## Mg6Sn2Si in Immm, No. 71
HSE06 with spin–orbit coupling results
undoped electrical conductivity over relaxation time along the c axis at room temperature: 0.0061 ×10¹⁸ per Ω m s
undoped electrical conductivity over relaxation time along the c axis at 600 K: 0.41 ×10¹⁸ per Ω m s
undoped electrical conductivity over relaxation time along the c axis at 900 K: 2.4 ×10¹⁸ per Ω m s

## Li3RhH4 in Cmcm, No. 63
r²SCAN results
calculated lowest direct bandgap: 0.66 eV

## C2H6NiO6 in P21/c
r²SCAN+U+rVV10 results
Ni a-axis RMS displacement at 298 K: 0.099 Å
rms displacement of Ni along the b axis at 298 K: 0.105 Å
rms vibrational amplitude of nickel in the c direction at 298 K: 0.100 Å
H a-axis RMS displacement at 298 K: 0.177 Å
rms displacement of H along the b axis at 298 K: 0.202 Å
rms vibrational amplitude of hydrogen in the c direction at 298 K: 0.207 Å

## K2SnO2 in P212121, No. 19, CB electrons
r²SCAN with spin–orbit coupling results
peak relaxation-time-normalized power factor at room temperature: 9.8 ×10¹⁰ W/(m K² s)
peak relaxation-time-normalized power factor at 600 K: 19 ×10¹⁰ W/(m K² s)
peak relaxation-time-normalized power factor at 900 K: 23 ×10¹⁰ W/(m K² s)

## CdZnS2 in P-4m2, No. 115
r²SCAN results
maximum longitudinal piezoelectric stress coefficient: 0.27 C m⁻²
maximum longitudinal piezoelectric coefficient d33*: 4.0 pC/N
largest piezoelectric shear constant d: 7.7 pC/N
absolute hydrostatic piezoelectric constant dh: 0.0 pC/N
maximum g33 over all directions: 48.8 mV m/N
maximum k_t²: 0.8 %

## Sr2HoMoO6 in P21/c
HSE06 results
ion-clamped dielectric constant: 4.51
refraction index: 2.12
birefringence Δn: 0.044
normal-incidence reflectivity from ε∞: 0.129
high-frequency polarizability α∞: 17.8 Å³ per formula unit

## Li4GeO4 (lithium orthogermanate) in Cmcm, No. 63, calculated at 300 K
r²SCAN results
ω at 50% κph accumulation (100 nm grains): 113 1/cm
ω at 90% κph accumulation (100 nm grains): 291 1/cm

## La3RhIn3Sn2 in P-62m, No. 189
PBEsol with spin–orbit coupling results
electrical resistivity at 300 K: 46.0 μΩ cm